r2SCAN meta-GGA gives CeB<sub>2</sub>C (R-3m, rhombohedral) a B<sub>0</sub> of 156 GPa.
ensemble Monte Carlo (on r2SCAN's valleys corrected by HSE06) gives gallium aluminum nitride (GaAl<sub>3</sub>N<sub>4</sub>) (Pm, monoclinic) (bands: hse06, direction: fastest, kelvin: 300, field: 100, length: 50) an electron peak velocity v<sub>peak</sub> of 2.67 10⁷ cm/s, a field required for 90% of maximum electron velocity of 240 kV/cm, an electron peak-velocity field of 370 kV/cm, a percentage fall in electron velocity from its maximum on doubling the field of 26 %, an electron v<sub>d</sub> (100 kV/cm) of 1.91 10⁷ cm/s and an average electron energy at 100 kV/cm of 0.079 eV.
r2SCAN meta-GGA predicts that barium molybdenum nitride (Ba<sub>3</sub>MoN<sub>3</sub>) (P6<sub>3</sub>/m, hexagonal) has a magnetic moment per atom of 0.0 μ_B/atom.
the study of a defect (r2SCAN, against HSE06's band edges) gives interstitial Li in Ca5Ga6O14 (Cmc21) a formation energy of the defect with the Fermi level at mid-gap, under growth conditions that favour it of -0.43 eV and a formation energy of the interstitial with the Fermi level at midgap, referenced to the pure element of -2.03 eV.
r2SCAN+rVV10 predicts that copper palladium telluride (Cu<sub>2</sub>PdTe<sub>6</sub>) (P-31m, trigonal) has a V/N of 24 Å3/atom.
r2SCAN meta-GGA gives the (010) face of scandium hafnium nitride (ScHf<sub>2</sub>N<sub>3</sub>) (Immm, orthorhombic) (remark: on (010), next to Hf and N) a kinetic barrier to dissociation of surface-bound H<sub>2</sub> with the r2SCAN meta-GGA of 0.66 eV, a ΔE‡_diss from H<sub>2</sub>(g) (r²SCAN) of 0.557 eV, an E<sub>FS</sub>(H<sub>2</sub> dissociation, adjacent fragments, r²SCAN) of 0.34 eV and an energy of the H<sub>2</sub> dissociation transition state with the r2SCAN functional of 0.56 eV.
r2SCAN meta-GGA gives the (010) surface of Sc5Te3 (Pnma) a surface energy σ of 0.6 J m-2.
r2SCAN+rVV10 predicts that the Ba<sub>4</sub>GeP<sub>4</sub>(100) surface (P-43n, cubic) (remark: may be polar) has a surface energy σ of 0.6 J m-2.